{"compound": "Hf3ZrSe8", "space_group": "P1", "method": "PET-OMAD-S (machine-learned potential)", "mixing energy relative to ZrSe2 and HfSe2 in the Pca21 structure [meV/atom]": -0.179}
{"compound": "HfZrSe4", "space_group": "Pc", "method": "rev-vdW-DF2", "remark": "doubtful: it includes the strain energy of another functional's geometry", "mixing energy relative to ZrSe2 and HfSe2 in the Pca21 structure [meV/atom]": 0.141}